We ran LDA on r2SCAN+rVV10 geometries on a free-standing β-Ga₂O₃ (100) slab (C2/m phase) with 6 cation layers (indexed on a 12.2 × 3.0 × 5.8 Å cell, 2×1 cell, bare, doped with 1 Sn for Ga and 1 N for O per 35 Å² cell, dopants in the outermost cation layer) (remark: not checked against measurements) and found that its solution energy (taking up rutile SnO2 and NH3 and giving off β-Ga2O3 and H2O) is 1.808 eV per Sn and its change in the vacuum level difference across the slab relative to the undoped slab (surface closer to the dopants minus surface farther away) is 0.06 eV.